{"formula": "tetragonal InHCl", "sg": "I4/mmm", "xc": "r2SCAN+rVV10", "modulus of the hydrogen nuclear quadrupole coupling e²Qq/h [MHz]": 0.218, "highest-frequency H NQR line [MHz]": 0.163, "principal component of the electric field gradient at the chlorine site [×10²¹ V/m²]": 0.70, "ηQ(Cl)": 0.00, "modulus of the chlorine nuclear quadrupole coupling e²Qq/h [MHz]": 1.38, "highest-frequency Cl NQR line [MHz]": 0.690}